Calculated properties

1. trigonal TeSe$_2$ in P$\bar{3}$m1: r²SCAN+rVV10 shear modulus G 19.0 GPa, Young's modulus E 47.2 GPa, Poisson's ratio ν 0.24, volumetric mass density 5.76 g/cm^3, B 26.4 GPa, universal anisotropy index A^U 2.3
2. L-Mg$_2$NF: r²SCAN shear modulus G 78.7 GPa, Young's modulus E 192 GPa, Poisson's ratio ν 0.22, volumetric mass density 3.10 g/cm^3, B 106 GPa, universal anisotropy index A^U 0.82; vs experimental value: density 3.07 g/cm³ (tetragonal, X-ray density, powder X-ray diffraction)